Simulation summary

compound; space group; theory; lowest zone-center optical phonon frequency (negative if imaginary) [cm-1]
SrPtTeO6; P312, #149; MACE-MPA-0 (machine-learned potential); 113.8
tribarium tungstate; C2/m, #12; PET-MAD-S 1.6 (machine-learned potential); 65.37